Computed values

* monoclinic PaDySe$_{4}$ (C2/m): r2SCAN+rVV10 ΔH$_{f}$ -1.76 eV per atom
* tetragonal SnYS (P4/nmm): DFT (r2SCAN) absolute value of the nuclear quadrupole coupling constant of sulfur 6.58 MHz, position of the highest-frequency peak in the sulfur NQR spectrum 3.29 MHz